ordered TiTaS0.5Se3.5 (P3m1, #156), on the lattice of Hf2Ta2SSe7; HSE06+D3(BJ); calculated E_gap 0.0 eV